orthorhombic Cu2SiS3 in Cmc21, #36 (-3% (001) biaxial strain) was studied in SevenNet-l3i5 (machine-learned potential), where its volume equals 17.1 Å³/atom.
trigonal Sc2Cu3Zn in P-3m1, #164 was studied in SG4, where its volume equals 15.2 Å³/atom.